Simulation summary

We ran PBEsol (partly with r2SCAN force constants) + T-matrix and Boltzmann transport on Pb replacing Zn in rhombohedral GaInO₄Zn (space group #160) (ordered cell, q = +2, no phonon-electron scattering, isotropic average) (remark: the same calculation in r2SCAN missed its lab check on dopants that give free carriers; the defect's scattering is probably a little low; the real, disordered material conducts heat much less well) and found that its defect concentration for a 10% reduction in lattice thermal conductivity at 300 K is 1.5e+19 cm⁻³ and its defect concentration for a 50% reduction in lattice thermal conductivity at 300 K is 3.6e+20 cm⁻³. We ran HSE06 (partly with r2SCAN force constants) + T-matrix and Boltzmann transport on Er replacing In in cubic In₂O₃ (In site with C2 symmetry, charge state +2, free-carrier scattering neglected) (remark: the same calculation in r2SCAN missed its lab check on dopants that give free carriers; the defect's scattering is probably a little low) and found that its defect concentration for a 10% reduction in lattice thermal conductivity at 300 K is 5.3e+19 cm⁻³. We ran PBEsol (partly with r2SCAN force constants) + T-matrix and Boltzmann transport on S replacing O in α-Ga₂O₃ (neutral charge state, isotropic average) (remark: the same calculation in r2SCAN missed its lab check) and found that its defect concentration for a 10% reduction in lattice thermal conductivity at 300 K is 1e+20 cm⁻³. When interstitial Fe in wurtzite InN (space group P63mc) (charge +2, 4 unpaired electrons, no free-carrier scattering, averaged over directions) is calculated with PBEsol (partly with r2SCAN force constants) + T-matrix and Boltzmann transport (remark: the same calculation in r2SCAN missed its lab check on dopants that give free carriers; the defect's scattering is probably a little low; leaves out scattering by the defect's spin or reorientation; the host's gap nearly or wholly closes in this functional), the defect concentration for a 10% reduction in lattice thermal conductivity at 300 K is 4.5e+18 cm⁻³ and the defect concentration for a 50% reduction in lattice thermal conductivity at 300 K is 7.5e+19 cm⁻³.